Calculated properties

Compound & Symmetry & Theory & Mixing enthalpy with respect to P3m1 Cd2Hg2SeTe3 and P3m1 Cd2Hg2SeS3 [meV atom⁻¹] \\
\hline
ordered Cd0.5Hg0.5Se0.25Te0.25S0.5 & No. 8 & Stillinger-Weber (force field) & 9.345 \\